amorphous oxide with a metal composition of In:Ga:Zn = 4:1:1, In atom (bonded to 5 O at 2.00 to 2.63 Å), melt-quench model no. 2, without defects by HSE06 on r2SCAN geometries (remark: such values missed their lab check, which had only other elements; a learned potential made the glass) → ¹¹⁵In NMR quadrupolar coupling parameter C_Q 178 MHz
amorphous In$_2$O$_3$ with one O atom replaced by F, in place of an O atom that was bonded to four In atoms at 2.05, 2.11, 2.20 and 2.23 Å by DD-PBE0 (remark: a learned potential made the glass; not checked against measurements; one site in one model; the ion has left its site, so it's more like an interstitial near a neutral vacancy) → (+1/-1) defect level below the bottom of the conduction band -0.88 eV
the gas-phase dissociation Rh(NMe2)2 → Rh(NMe2) + NMe2 by B2GP-PLYP-D3(BJ)//ωB97X-D3(BJ) (remark: not checked against measurements) → dissociation energy at 0 K 2.89 eV
a-In-Zn-O (cation ratio In:Zn = 1:1), In atom (bonded to 5 O; 3.50 Å from the defect) at interstitial H (charge -1; as H on metal; nearest metals In at 1.8 Å, Zn at 1.9 Å, In at 2.5 Å, In at 2.8 Å and Zn at 2.8 Å) by LAK on r2SCAN geometries (remark: such values missed their lab check, which had only other elements; a learned potential made the glass; usually not the lowest form at this charge) → ¹¹⁵In NMR quadrupolar coupling parameter C_Q -269 MHz
aqueous-phase reaction of H$_3$PO$_4$ with InCl$_2$(PH$_2$)(H$_2$O) to form P(O)(OH)$_2$(OInCl$_2$(H$_2$O)) and PH$_3$, pure water as a continuum only, non-dissociated solutes at 1 mol/L by DLPNO-CCSD(T)/CBS//B3LYP-D4 plus ωB97M-V/SMD solvation (remark: checked against only a few measurements) → free-energy change ΔG from reactants to products at 25 °C -10.7 kJ/mol
monolayer HfS$_2$ on monolayer ZrS$_2$ (parallel, AbC AbC stacking), sites labeled bottom to top, uppercase for anions and lowercase for cations, strained to the same lattice parameter by LDA (remark: not checked against measurements) → interlayer spacing d (between the facing atomic planes) 2.771 Å, electrostatic potential offset between vacuum plateaus (top minus bottom) 44.6 mV, rigid-layer shear mode frequency 20.8 cm-1, rigid-layer breathing mode frequency 41.2 cm-1
CH2CCHCH adsorbed on Si-terminated PtSi(011) (axes b < a < c) by rev-vdW-DF2 (remark: this method missed its lab check) → ΔE$_{form}$ (ref. CH$_4$(g) and H$_2$(g)) 3.85 eV
unsupported (101) nanosheet comprising 5 cationic layers of t-HfO$_2$ (P42/nmc), indexed to lattice parameters 3.6, 3.6 and 5.2 Å, peroxo groups on both faces, from 4 added O per 45 Å² cell on each by PBEsol on r2SCAN+rVV10 geometries (remark: not checked against measurements) → energy of the parent bulk crystal relative to the bulk monoclinic (P21/c) phase 134.8 meV per cation
single Cu interstitial in amorphous SiO$_2$ containing one OH group for every six Si atoms, net charge -1, Fermi energy at midgap, cell average over ground-state sites by DD-PBE0 on r2SCAN geometries (remark: not checked against measurements; the glass is a bond-switching model) → formation energy with μ_Cu set to the energy of an isolated Cu atom 1.10 eV
bare W(110), reaction HfCp(NMe2)3 → Hf(C5H5)(NMe2)2* + NMe2* (HfCp(NMe2)3 = (cyclopentadienyl)tris(dimethylamido)hafnium) at a full inhibitor layer of ethanol (bound by EtOH → C2H5O* + ½ H2; 6.7 per nm²), less one molecule per cell,, 1.48 nm² cell by r2SCAN+rVV10 (remark: an unconfirmed saddle; the reference layer relaxed to a lower form) → TS bond length of the reacting Hf–N pair 3.25 Å, TS bond length of the reacting N–W pair 2.22 Å
MoSi$_2$, (5 4 $\bar{3}$) facet, C11b structure, unreconstructed, vicinal to (110) by r2SCAN+rVV10 on rescaled PBEsol geometries (remark: not checked against measurements) → workfunction 4.18 eV
the gas-phase ion-pair formation e⁻ + LaCl3(NCMe) → LaCl3⁻ + MeCN⁺ + e⁻, NCMe: acetonitrile by B2GP-PLYP-D3(BJ)//ωB97X-D3(BJ) (remark: not checked against measurements) → 0 K thermochemical threshold energy 11.83 eV
gaseous FeOF⁺, quintet, cation of: fluorooxoiron by r2SCAN-D4//ωB97X-D3(BJ) (remark: the triplet is spin-contaminated, so the true gap may differ much; a ground state's spin is unsure) → ΔE(quintet → triplet) excluding zero-point energy 0.84 eV
hydroxylated α-Al$_2$O$_3$(0001) surface (15.3 bridging OH/nm²), etch step *Al + *OH + HCl(g) + H2O(g) → *Al-Cl + H2O(g) + H2O(g) (HCl turning OH into H2O, with H2O as the proton's relay), 1.37 nm² supercell by ωB97M-V//r2SCAN+rVV10 (remark: not checked against measurements; a barrierless path may exist; a higher saddle may lie on the way; a lower path may exist; the saddle covers only a later part of the step; the saddle may be that of another motion) → E$_{TS}$ − E$_{IS}$ 1.10 eV, TS energy relative to separated reactants -0.15 eV, maximum energy climb along the path through desorption, from any state to a later one 1.57 eV
Ir(c-C(CHCH$_3$)CHCHCHCH)* → Ir* + c-C(CHCH$_3$)CHCHCHCH* on Ir(111) by harmonic transition-state theory on optB88-vdW//rev-vdW-DF2 (remark: the same calculation in rev-vdW-DF2 missed its lab check on barriers) → log10(k$_f$/s⁻¹) at 200 °C 0.7, log10(k$_f$/s⁻¹) at 300 °C 2.7, log10(k$_f$/s⁻¹) at 400 °C 4.2, 300 °C reverse rate constant per site at unit coverages, log10(k/s⁻¹) 3.7
Ga$_2$O$_3$ [C2/m], β-Ga2O3 structure, b < c < a, β = 104°, (100)[011] shear, other stress components relaxed by PBEsol → true shear stress at a shear strain of 1.4% 1.09 GPa, true shear stress at a shear strain of 3.5% 2.76 GPa, true shear stress at a shear strain of 7% 5.57 GPa, true shear stress at a shear strain of 10.5% 8.35 GPa, true shear stress at a shear strain of 14% 11.1 GPa, true shear stress at a shear strain of 17.5% 13.7 GPa